Pr2HfS5 (space group Pnma) | r2SCAN shifted to the HSE06 gap | refractive index at long wavelengths: 2.77 | electronic permittivity: 7.68 | refractive index at 589 nm: 3.00 | birefringence at long wavelengths: 0.077 | birefringence at 589 nm: 0.109 | onset of direct absorption at 1 per μm: 2.49 eV